First-principles data

* ZrNb₃Si₂C₆ in P3m1: r2SCAN formation energy -0.12 eV per atom